First-principles data

According to B3LYP-D4/C-PCM, the first transition state in the aqueous cleavage of the Si-P bond of SiH2(OH)-PH2 (a cluster model of phosphorus-doped silicon) by water (helped by NH3) (3 further explicit waters, etchant at 1 mol/L, associative path; at this point: Si-O forms and H transfer) has a distance between the central Si and the leaving P of 2.287 Å, an unsigned wavenumber of the imaginary mode of 652 cm-1, a d(Si–O) of the forming bond of 1.998 Å and an angle between the incoming and leaving groups at the reaction center of 88 deg. At the B3LYP-D4/C-PCM level, the first transition state in the aqueous oxidation of the Si-P bond of SiH2(OH)-PH2 (a cluster model of phosphorus-doped silicon) by H2O2 with HF (3 further explicit waters, etchant at 1 mol/L, its parts already together, multistep oxidation; at this point: Si-O forms and 2 H transfers) shows a distance between the central Si and the leaving P of 2.268 Å, an unsigned wavenumber of the imaginary mode of 490 cm-1, a d(Si–O) of the forming bond of 1.979 Å and an angle between the incoming and leaving groups at the reaction center of 92 deg.